Computed values

Within HSE06 hybrid DFT, B_i in Al1 Ga1 Sb2 (No. 115) (atomically ordered alloy) is found to have a nearest-neighbor B-Ga distance (charge state -1) of 2.04 Å.